{"formula": "AlN", "case": "vacancy-silicon pair (V_{Al}–Si_{Al}), charge -1, spin 1/2, about C1 symmetry, nucleus: Al with 4 N at 1.89 to 1.90 Å, 4.62 Å from the atom with the most spin", "xc": "r²SCAN on HSE06 geometries", "remark": "the isotropic part lacks core polarization", "a_iso(²⁷Al) [MHz]": 6.12, "²⁷Al dipolar hyperfine coupling b (A∥ = a_iso + 2b) [MHz]": 1.14}
{"formula": "α-Al2O3", "sg": "#167", "case": "zirconium-silicon pair (Zr_{Al}–Si_{Al}), charge +1, spin 1/2, about C1 symmetry, nucleus: Al with 6 O at 1.84 to 1.98 Å, 3.66 Å from the atom with the most spin", "xc": "PBEsol on HSE06 geometries", "remark": "this charge is never the stable one; the isotropic part lacks core polarization", "a_iso(²⁷Al) [MHz]": 12.5, "²⁷Al dipolar hyperfine coupling b (A∥ = a_iso + 2b) [MHz]": 0.77}